{"formula": "HfZrCoAs", "sg": "P21/m", "xc": "DFT-PBEsol", "wavenumber of the lowest-lying optical phonon at the Brillouin zone centre (negative if imaginary) [cm^-1]": 96.63}
{"formula": "CuNi2Ru2", "sg": "I4/mmm", "xc": "DFT-PBEsol", "wavenumber of the lowest-lying optical phonon at the Brillouin zone centre (negative if imaginary) [cm^-1]": 131.5}
{"formula": "Al2Co3Ti2", "sg": "R3m", "xc": "PET-OMat-S (machine-learned potential)", "wavenumber of the lowest-lying optical phonon at the Brillouin zone centre (negative if imaginary) [cm^-1]": 53.64}
{"formula": "Ir5WTi6", "sg": "Cmmm", "xc": "DFT-PBEsol", "wavenumber of the lowest-lying optical phonon at the Brillouin zone centre (negative if imaginary) [cm^-1]": 76.83}
{"formula": "CdHgSSe", "sg": "Pmn21", "xc": "Stillinger-Weber (force field)", "wavenumber of the lowest-lying optical phonon at the Brillouin zone centre (negative if imaginary) [cm^-1]": 61.48}
{"formula": "SnCu2LaSb", "sg": "P4/nmm", "xc": "MACE-MPA-0 (machine-learned potential)", "wavenumber of the lowest-lying optical phonon at the Brillouin zone centre (negative if imaginary) [cm^-1]": -47.13}
{"formula": "Zr5NbC5", "sg": "C2/m", "xc": "SevenNet-0 (machine-learned potential)", "wavenumber of the lowest-lying optical phonon at the Brillouin zone centre (negative if imaginary) [cm^-1]": -111.7}
{"formula": "Al3CuY3Ge2", "sg": "P-62m", "xc": "PET-OMAD-S (machine-learned potential)", "wavenumber of the lowest-lying optical phonon at the Brillouin zone centre (negative if imaginary) [cm^-1]": 106.7}
{"formula": "HfMgSb", "sg": "P4/nmm", "xc": "DFT (LDA)", "wavenumber of the lowest-lying optical phonon at the Brillouin zone centre (negative if imaginary) [cm^-1]": 94.61}
{"formula": "SnCr4S8", "sg": "F-43m", "xc": "MACE-MPA-0 (machine-learned potential)", "wavenumber of the lowest-lying optical phonon at the Brillouin zone centre (negative if imaginary) [cm^-1]": 83.95}
{"formula": "Sc2TeS", "sg": "R3m", "xc": "PET-OMAD-S (machine-learned potential)", "wavenumber of the lowest-lying optical phonon at the Brillouin zone centre (negative if imaginary) [cm^-1]": 147.1}
{"formula": "TiNaCs2Br6", "sg": "Fm-3m", "xc": "PET-OMat-S (machine-learned potential)", "wavenumber of the lowest-lying optical phonon at the Brillouin zone centre (negative if imaginary) [cm^-1]": 13.78}
{"formula": "HgCd4S4Se", "sg": "Cm", "xc": "DFT-PBEsol", "wavenumber of the lowest-lying optical phonon at the Brillouin zone centre (negative if imaginary) [cm^-1]": 27.26}
{"formula": "TaAu4", "sg": "I4/mmm", "xc": "EAM (force field)", "remark": "doubtful: it relaxed to a cell whose proportions differ from the given one's by over 8%", "wavenumber of the lowest-lying optical phonon at the Brillouin zone centre (negative if imaginary) [cm^-1]": 36.98}
{"formula": "FePdAl2", "sg": "P4/mmm", "xc": "DFT-PBEsol", "wavenumber of the lowest-lying optical phonon at the Brillouin zone centre (negative if imaginary) [cm^-1]": 148.0}
{"formula": "Ga6PdRu5", "sg": "Immm", "xc": "PET-OMat-S (machine-learned potential)", "wavenumber of the lowest-lying optical phonon at the Brillouin zone centre (negative if imaginary) [cm^-1]": 90.37}